Simulation summary

Crystal & Symmetry & Case & Functional & Average volume per atom [Å³/atom] \\
\hline
CsRbSn₂O₃ & #166 & biaxially strained by -0.8% in the (101̄0) plane & DFT-HSE06 & 25.2 \\